First-principles data

crystal; space group; functional; result
Ba3TeO4Cl2; Amm2, #38; HSE06; "calculated E_g^dir 5.00 eV; calculated SOC-corrected band gap 4.67 eV; calculated minimum vertical band gap in the presence of SOC 4.94 eV"
CaNi4Al8; I4/mmm, #139; r²SCAN; "imaginary dielectric function ε_2 (interband only) at 0.5 eV 78; imaginary dielectric function ε_2 (interband only) at 0.75 eV 49; imaginary dielectric function ε_2 (interband only) at 1 eV 41; imaginary dielectric function ε_2 (interband only) at 1.25 eV 35; imaginary dielectric function ε_2 (interband only) at 1.5 eV 19; imaginary dielectric function ε_2 (interband only) at 2 eV 13"